crystal, system, theory, remark, result
a-In-Zn-O (cation ratio In:Zn = 1:3), "O atom (bonded to 1 In and 3 Zn; 3.33 Å from the defect) at an O vacancy holding one H (charge +1; as H on metal; the missing O was bonded to 4 Zn; nearest metals Zn at 1.7 Å, Zn at 2.0 Å, Zn at 2.4 Å, Zn at 2.6 Å and Zn at 3.4 Å)", LAK on r2SCAN geometries, such values missed their lab check; a learned potential made the glass; includes a lasting rearrangement of the glass, C_Q (e²qQ/h) of ¹⁷O 2.51 MHz
amorphous In-Ga-Zn oxide (In:Ga:Zn = 10:1:1), "O atom (bonded to 4 In at 2.17 to 2.41 Å), defect-free, quenched sample 2", HSE06 on r2SCAN geometries, such values missed their lab check; a learned potential made the glass, C_Q (e²qQ/h) of ¹⁷O -2.88 MHz
low-density non-crystalline InGaZnO4 (mass density 5.24 g/cm³), "O atom (bonded to 2 Ga and 1 Zn at 1.83 to 1.96 Å), defect-free, quenched sample 7", LAK on r2SCAN geometries, such values missed their lab check; a learned potential made the glass, C_Q (e²qQ/h) of ¹⁷O 4.59 MHz
amorphous oxide with a metal composition of In:Ga:Zn = 1:3:2, "O atom (bonded to 3 Ga; 3.50 Å from the defect) at interstitial H (charge +1; as a hydroxyl; nearest metals Ga at 2.5 Å, Ga at 2.6 Å, In at 2.9 Å, In at 3.3 Å and Zn at 3.5 Å)", r2SCAN meta-GGA, such values missed their lab check; a learned potential made the glass, C_Q (e²qQ/h) of ¹⁷O 5.29 MHz; asymmetry parameter of the nuclear quadrupole interaction 0.22
amorphous Ga-Zn oxide (Ga:Zn = 1:5), "O atom (bonded to 4 Zn; 2.98 Å from the defect) at an O vacancy holding one H (charge +1; as H on metal; the missing O was bonded to 4 Zn; nearest metals Zn at 1.8 Å, Zn at 1.9 Å, Zn at 1.9 Å, Zn at 2.7 Å and Ga at 3.8 Å)", HSE06 on r2SCAN geometries, such values missed their lab check; a learned potential made the glass, C_Q (e²qQ/h) of ¹⁷O -2.09 MHz
amorphous oxide with a metal composition of In:Ga:Zn = 3:1:2, "O atom (bonded to 2 In and 1 Ga at 1.85 to 2.22 Å), defect-free, quenched sample 7", r2SCAN with semicore states, such values missed their lab check; a learned potential made the glass, C_Q (e²qQ/h) of ¹⁷O 4.82 MHz
am-In2O3, "O atom (bonded to 3 In; 3.59 Å from the defect) at an O vacancy holding two H (charge +2; as one H on metal and a hydroxyl; the missing O was bonded to 4 In; nearest metals In at 2.0 Å, In at 2.1 Å, In at 2.7 Å, In at 2.8 Å and In at 3.8 Å)", LAK on r2SCAN geometries, such values missed their lab check; a learned potential made the glass, C_Q (e²qQ/h) of ¹⁷O 4.98 MHz
amorphous oxide with a metal composition of In:Ga:Zn = 1:2:1, "O atom (bonded to 1 In, 1 Ga and 1 Zn; 2.93 Å from the defect) at an O vacancy holding two H (charge +2; as one H on metal and a hydroxyl; the missing O was bonded to 1 In, 2 Ga and 1 Zn; nearest metals Ga at 1.7 Å, Ga at 2.2 Å, In at 2.4 Å, Zn at 2.5 Å and Zn at 3.6 Å)", LAK on r2SCAN geometries, such values missed their lab check; a learned potential made the glass, C_Q (e²qQ/h) of ¹⁷O 4.42 MHz
amorphous oxide with a metal composition of In:Ga:Zn = 2:1:2, "O atom (bonded to 2 In, 1 Ga and 1 Zn at 1.86 to 2.20 Å), defect-free, quenched sample 2", r2SCAN with semicore states, such values missed their lab check; a learned potential made the glass, C_Q (e²qQ/h) of ¹⁷O -2.42 MHz
amorphous In-Zn oxide (In:Zn = 1:5), "O atom (bonded to 4 Zn; to 1 In and 3 Zn without the defect; 3.79 Å from the defect) at an O vacancy (charge 0; the missing O was bonded to 3 In and 2 Zn; nearest metals In at 1.5 Å, Zn at 2.2 Å, Zn at 2.3 Å, In at 2.6 Å and In at 2.6 Å)", LAK on r2SCAN geometries, such values missed their lab check; a learned potential made the glass, C_Q (e²qQ/h) of ¹⁷O 1.79 MHz
amorphous oxide with a metal composition of In:Ga:Zn = 4:2:3, "O atom (bonded to 2 In and 1 Ga at 1.79 to 2.19 Å), defect-free, quenched sample 6", HSE06 on r2SCAN geometries, such values missed their lab check; a learned potential made the glass, C_Q (e²qQ/h) of ¹⁷O -4.51 MHz
am-Ga2O3, "O atom (neighbours Ga at 1.77 Å (which has 4 O), Ga at 1.89 Å (5 O), Ga at 1.96 Å (3 O); 3.34 Å from the defect) at an O vacancy holding one H (charge -1; as H on metal; the missing O was bonded to 3 Ga; nearest metals Ga at 1.7 Å, Ga at 1.9 Å, Ga at 2.3 Å, Ga at 3.4 Å and Ga at 3.6 Å)", r2SCAN meta-GGA, "such values missed their lab check; a learned potential made the glass; metals trap two of the electrons, and in HSE06 such forms are almost never as stable as charge +1", C_Q (e²qQ/h) of ¹⁷O 4.77 MHz; asymmetry parameter of the nuclear quadrupole interaction 0.46